First-principles data

PET-OMAD-S (machine-learned potential) gives LaYAlGa (I-4m2, No. 119) an E_mix (ref. LaYAl2 and LaYGa2, both Fm-3m) of 8.018 meV atom⁻¹.